Formula & Space group & System & Theory & Remark & Surface energy σ [J/m2] \\
\hline
Rh$_2$Sc$_7$Se$_2$(010) slab & Imm2, no. 44 & d$_{slab}$ = 21.0 Å & PET-OMat-S (machine-learned potential) & - & 1.6 \\
ErOs2Si2 & I4/mmm & (100) surface, 4.1 Å film & SCAN+rVV10 & doubtful & 2.5 \\
RuB$_2$(110) slab & Pmmn, no. 59 & d$_{slab}$ = 9.7 Å & SevenNet-0 (machine-learned potential) & - & 1.6 \\
Zr$_2$Hf$_3$CN$_4$(110) slab & I4mm, no. 107 & d$_{slab}$ = 9.1 Å & HSE06 & doubtful: it includes the strain energy of another functional's geometry & 1.5 \\
Nb$_2$Si(101) slab & I4/mcm, no. 140 & d$_{slab}$ = 7.8 Å & HSE12s & doubtful: it includes the strain energy of another functional's geometry & 2.6 \\
TaAs2 & I4/mmm & (100) surface, 10.2 Å film & HSE06 & doubtful: it includes the strain energy of another functional's geometry & 1.4 \\
AlIn$_2$NiIr$_2$Ti$_3$(010) slab & Amm2, no. 38 & d$_{slab}$ = 12.6 Å & HSE06 & doubtful: it includes the strain energy of another functional's geometry & 2.0 \\
Zn$_3$Pd(111) slab & Pm$\bar{3}$m, no. 221 & d$_{slab}$ = 8.8 Å & r2SCAN & - & 1.0 \\
anatase HfO2 & I41/amd & (110) surface, 8.4 Å film & PBEsol & - & 1.8 \\
ordered In$_{0.5}$Al$_{0.5}$Se(100) slab & I4/mcm, no. 140 & d$_{slab}$ = 4.1 Å & SG4 & - & 0.3 \\
D023 MgAg3 & I4/mmm & (100) surface, 4.1 Å film & r2SCAN & - & 1.0 \\
MoZr$_2$Ge$_2$(101) slab & P4/mbm, no. 127 & d$_{slab}$ = 9.9 Å & HSE06 & doubtful: it includes the strain energy of another functional's geometry & 2.3 \\
AlMgCa(10$\bar{1}$0) slab & P$\bar{6}$2m, no. 189 & d$_{slab}$ = 13.5 Å & r2SCAN & - & 1.0 \\
GaBP$_2$(11$\bar{2}$0) slab & P3m1, no. 156 & d$_{slab}$ = 3.5 Å & r2SCAN & - & 0.4 \\
BiLuSr$_2$O$_6$(010) slab & P2$_1$/c, no. 14 & d$_{slab}$ = 8.9 Å & optB88-vdW & doubtful: it includes the strain energy of another functional's geometry & 1.4 \\
SrGeOSe$_2$(100) slab & P2$_1$2$_1$2$_1$, no. 19 & d$_{slab}$ = 7.0 Å & HSE06 & - & 0.4 \\